Simulation summary

tetragonal Nb-Pt compound NbPt3 [I4/mmm, no. 139], (001)-plane biaxial strain: +2.4%, cell clamped out of plane | DFT (r2SCAN) (remark: doubtful: the average over energy may be far from the value at the Fermi level itself, and can even change the other way) | DOS within ~0.2 eV of EF 0.479 states/eV per atom
TaC [P-62m], -1% biaxial strain in the (10-10) plane | DFT-PBEsol | DOS within ~0.2 eV of EF 0.649 states/eV per atom | energy difference ΔE with respect to the unstrained lattice 2.343 meV per atom | direction-averaged in-plane stress σip (positive for tension) -2.812 GPa
hexagonal NbB2, under +3% shear between [11-20] and [0001] | optPBE-vdW | DOS within ~0.2 eV of EF 0.369 states/eV per atom | average band velocity magnitude at EF 7.751 10⁵ m/s | energy difference ΔE with respect to the unstrained lattice 5.683 meV per atom | σ_shear 6.319 GPa
orthorhombic Sc-Ta-Co compound Sc2TaCo [Imm2, no. 44], biaxially strained by -1% in the (010) plane | r2SCAN-L | DOS within ~0.2 eV of EF 0.839 states/eV per atom | average band velocity magnitude at EF 2.670 10⁵ m/s
tetragonal lanthanum oxide La4O3 [I4/mmm, no. 139], biaxially strained by -1% in the (001) plane | AM05 | DOS within ~0.2 eV of EF 0.636 states/eV per atom
cubic Ta-Ru-Au compound TaRu4Au [F-43m, no. 216], using the TaFe4Au cell parameters | DFT (r2SCAN) | DOS within ~0.2 eV of EF 1.077 states/eV per atom | G_VRH 124.7 GPa | polycrystalline Young's modulus (Hill) 343.5 GPa | elastic stiffness constant C11 614.0 GPa | elastic stiffness constant C12 392.1 GPa | elastic stiffness constant C44 134.8 GPa
orthorhombic W-Ru-Ni compound W2Ru5Ni [Amm2, no. 38] | hybrid DFT (HSE06) | DOS within ~0.2 eV of EF 0.420 states/eV per atom
tetragonal Ta-Ag compound TaAg8 [I4/mmm, no. 139], pressure: 2 GPa | DFT (r2SCAN) | DOS within ~0.2 eV of EF 0.379 states/eV per atom
cubic Zr-Ru-Co compound ZrRuCo4 [F-43m, no. 216], biaxially strained by +2% in the (001) plane | DFT-PBEsol | DOS within ~0.2 eV of EF 1.135 states/eV per atom | electron spin polarization in an energy window around EF -58.93 % | largest local magnetic moment (spin contribution) 1.464 μ_B | direction-averaged in-plane stress σip (positive for tension) 6.216 GPa
monoclinic V3SSe5 [Cm, no. 8] | rev-vdW-DF2 | DOS within ~0.2 eV of EF 0.508 states/eV per atom | electron spin polarization in an energy window around EF -38.10 % | largest local magnetic moment (spin contribution) 0.823 μ_B
tetragonal Y3Fe2B2N3 [I4/mmm, no. 139], ↑↓↑↓ spin stacking of (101) planes | optB86b-vdW | DOS within ~0.2 eV of EF 0.526 states/eV per atom | largest local magnetic moment (spin contribution) 0.142 μ_B
tetragonal Au-Zn-Al compound Au5Zn4Al [P4/mmm, no. 123], using the Pd5Zn4Al cell parameters | r2SCAN+SOC | DOS within ~0.2 eV of EF 0.214 states/eV per atom
orthorhombic Ta-Mn-Ir-Ni compound TaMnIrNi [Pmmm, no. 47], using the VMnIrNi cell parameters | DFT (r2SCAN) | DOS within ~0.2 eV of EF 0.492 states/eV per atom | average band velocity magnitude at EF 4.483 10⁵ m/s | electron spin polarization in an energy window around EF -61.53 % | largest local magnetic moment (spin contribution) 2.923 μ_B
orthorhombic Hf4C3O [Cmmm, no. 65] | rMS-RPBEl | DOS within ~0.2 eV of EF 0.217 states/eV per atom
trigonal calcium scandium manganese germanide CaScMn2Ge2 [P-3m1, no. 164] | AM05 | DOS within ~0.2 eV of EF 0.780 states/eV per atom | electron spin polarization in an energy window around EF -56.35 % | largest local magnetic moment (spin contribution) 3.221 μ_B
TiCuFeAl [F-43m] | DFT (r2SCAN) | DOS within ~0.2 eV of EF 0.752 states/eV per atom | average band velocity magnitude at EF 3.362 10⁵ m/s | G_VRH 75.21 GPa | polycrystalline Young's modulus (Hill) 197.2 GPa | elastic stiffness constant C11 228.5 GPa | elastic stiffness constant C12 146.2 GPa
La4AsSe3 [R-3m], on the lattice of La4AsTe3 | DFT (r2SCAN) (remark: doubtful: the k-mesh, or the interpolation on it, may be too coarse) | DOS within ~0.2 eV of EF 0.560 states/eV per atom
trigonal Ru-Rh-Pt compound Ru5RhPt2 [P3m1, no. 156], +2.25% [11-20] uniaxial strain | DFT-PBEsol | DOS within ~0.2 eV of EF 1.024 states/eV per atom | energy difference ΔE with respect to the unstrained lattice 8.382 meV per atom | applied uniaxial stress (σ > 0 for tension) 8.564 GPa
orthorhombic La-Pd-Ag compound La4PdAg3 [Pmm2, no. 25], biaxially strained by -1.5% in the (001) plane | hybrid DFT (HSE06) | DOS within ~0.2 eV of EF 0.751 states/eV per atom | energy difference ΔE with respect to the unstrained lattice 1.946 meV per atom | direction-averaged in-plane stress σip (positive for tension) -0.668 GPa
orthorhombic titanium zirconium nickel silicide TiZrNiSi3 [Amm2, no. 38] | DFT-PBEsol | DOS within ~0.2 eV of EF 0.571 states/eV per atom
orthorhombic BaPbNCl [Pmm2, no. 25], pressure: 6 GPa | TPSS | DOS within ~0.2 eV of EF 0.224 states/eV per atom | average band velocity magnitude at EF 4.695 10⁵ m/s
orthorhombic Rh-Co compound Rh2Co3 [Fmmm, no. 69], pressure: 5 GPa | DFT-PBEsol | DOS within ~0.2 eV of EF 1.604 states/eV per atom | electron spin polarization in an energy window around EF -50.09 % | largest local magnetic moment (spin contribution) 1.776 μ_B
monoclinic Cu3AsCl3 [Pm, no. 6] | hybrid DFT (HSE06) | DOS within ~0.2 eV of EF 0.069 states/eV per atom
tetragonal cerium iridium palladium silicide Ce2Ir3PdSi4 [P-4m2, no. 115], pressure: 5 GPa | HSE12 | DOS within ~0.2 eV of EF 0.371 states/eV per atom | electron spin polarization in an energy window around EF 6.16 % | largest local magnetic moment (spin contribution) 0.953 μ_B
hexagonal Y3PdNiCuSi3 [P-6, no. 174], biaxially strained by -2.4% in the (0001) plane | DFT (LDA) | DOS within ~0.2 eV of EF 0.379 states/eV per atom
rhombohedral Ga3AlNSb3 [R3m, no. 160], using the Ga3AlNAs3 cell parameters | DFT-PBEsol | DOS within ~0.2 eV of EF 0.228 states/eV per atom
trigonal VNb3C2N2 [P3m1, no. 156] | GAM | DOS within ~0.2 eV of EF 0.630 states/eV per atom
rhombohedral Ga5N3P2 [R3m, no. 160], biaxially strained by +3% in the (0001) plane | r2SCAN-L | DOS within ~0.2 eV of EF 0.043 states/eV per atom
rhombohedral In3Al2N2As3 [R3m, no. 160], using the In3Al2N2P3 cell parameters | TASK | DOS within ~0.2 eV of EF 0.056 states/eV per atom
monoclinic Y-Ni-Ga compound Y2Ni2Ga3 [C2/m, no. 12] | rVV10 | DOS within ~0.2 eV of EF 0.716 states/eV per atom
Sc5PdGe4 [P4/mmm] | vdW-DF2 | DOS within ~0.2 eV of EF 0.908 states/eV per atom
trigonal Mg-La-Ni-Al compound MgLaNi2Al2 [P-3m1, no. 164], using the MgLaNi2Ga2 cell parameters | LAK | DOS within ~0.2 eV of EF 0.588 states/eV per atom